Calculated properties

formula; case; method; remark; reaction energy (from the separated reactants to the adsorbed products) [eV]
bare amorphous Al2O3; "reaction MoCl5 → MoCl4* + Cl* at a full inhibitor layer of (dimethylamino)trimethylsilane (bound by SiMe3(NMe2) → SiC4H12N* + CH3*; 0.9 per nm²), 1.11 nm² cell"; HSE06-D3(BJ)//r2SCAN+rVV10; "not checked against measurements; one patch of a glass that a learned potential made"; -1.95